Calculated properties

Ni-site Mn in the Σ5 (210)/[001] symmetric tilt GB of NiAl with the CsCl structure, 1.36 solute atoms per nm²
functional: LDA + Landauer transport
remark: the same calculation in r2SCAN missed its lab check on pure metals' clean boundaries; what a magnetic solute adds depends strongly on the functional; may not be converged
spin-up specific resistance: 1.54 fΩ m²
specific resistance of the spin-down channel: 2.19 fΩ m²

Co impurity at the Σ17 (410)/[001] symmetric tilt boundary of fcc Cu, substituting for Cu, 3.79 solute atoms per nm²
functional: PBEsol + Landauer transport
remark: the same calculation in r2SCAN missed its lab check on pure metals' clean boundaries; the functionals differ widely on the added resistance; what a magnetic solute adds depends strongly on the functional; may not be converged
spin-up specific resistance: 0.301 fΩ m²
specific resistance of the spin-down channel: 1.57 fΩ m²

Mn substituting for Al at the Σ11 (113)[1-10] symmetric tilt grain boundary in L12 Al3Sc, 1.81 solute atoms per nm²
functional: PBEsol + Landauer transport
remark: the same calculation in r2SCAN missed its lab check on pure metals' clean boundaries; the functionals differ widely on the added resistance; what a magnetic solute adds depends strongly on the functional; may not be converged
spin-up specific resistance: 3.53 fΩ m²
specific resistance of the spin-down channel: 3.54 fΩ m²